DFT results

Gd2 O5 Zr1 [Cmcm] by GGA-PBEsol => unit-cell edge length a 4.110 Å, b 11.34 Å, lattice parameter c 10.89 Å, density 6.352 g/cm³, mean distance to the closest neighbouring atom 2.128 Å, minimum distance between any two atoms 2.025 Å
Ag4 Al3 Cu1(110) [P2/m], 4.9 Å film by GGA-PBEsol => workfunction 4.51 eV
Hf1 In1 Nb1(110) [I4mm], 12.5 Å film by r2SCAN meta-GGA => workfunction 4.50 eV
triclinic CaGe2O5, magnesium at the calcium position, 1 in 4 by r²SCAN+SOC (remark: doubtful: it includes the strain energy of another functional's geometry) => substitution energy E_sub 1.67 eV
Ge2 Sc1(100) [Cmcm], 5.8 Å film by HISS (remark: doubtful: it includes the strain energy of another functional's geometry) => surface energy γ 1.62 J/m^2
O8 Pd3 Zn2(110) [C2/m], 10.0 Å film by rev-vdW-DF2 => ionization energy 6.50 eV
In1 Mg1 Ni1 Rh1(110) [F-43m], 8.8 Å film by r2SCAN meta-GGA => mean distance to the closest neighbouring atom 2.625 Å, height difference between the highest and lowest nuclei in the film 7.019 Å, minimum distance between any two atoms 2.529 Å
Yb5Ag3 [Fmmm], neutral Yb vacancy (site 3 of 3), 32-atom cell by GGA-PBEsol => mean outward displacement of first-shell atoms from the defect site -0.059 Å, maximum atomic displacement in the host lattice 0.254 Å
Cd2 Hg1 Te4 Zn1 [R3m] by HSE06 hybrid DFT => calculated width of the largest electronic gap close to EF 1.033 eV, calculated energy gap between occupied and unoccupied states 1.033 eV
Ac1 Na1 Po2(11-20) [R-3m], 7.2 Å film by HSE06 hybrid DFT => mean distance to the closest neighbouring atom 3.272 Å, height difference between the highest and lowest nuclei in the film 4.955 Å, minimum distance between any two atoms 3.225 Å
Ba1 K1 Sb1 [P31m], neutral barium vacancy, 27-atom cell, from the pure elements by GGA-PBEsol => defect formation energy 2.74 eV
Al3 Co1 Sn2 Y3 [P-62m] by MACE-MPA-0 (machine-learned potential) => mean atomic volume 21.5 Å³/atom